First-principles data

Q: What does harmonic transition-state theory on optB88-vdW//rev-vdW-DF2 give for the reaction PF3* → PF2* + F* on Al-terminated Ni2Al3(10-11) (remark: the same calculation in rev-vdW-DF2 missed its lab check on barriers; no saddle, as the path falls straight to the products; further bonds break past the saddle)?
A: The log10 of the backward rate constant in s⁻¹ (300 °C, per site at unit coverages) is 6.3 and the log10 of the reaction probability per collision from the gas (300 °C) is 0.0.

Task: estimate the RPBE//rev-vdW-DF2 result for Rh(EtCp)(chd) adsorbed on Rh(111) precovered with 5.7 NH per nm² (1.57 nm² cell, chd: 1,3-cyclohexadiene) (remark: the same calculation in rev-vdW-DF2 missed its lab check on clean surfaces).
Answer: adsorption energy (negative if bound) 0.42 eV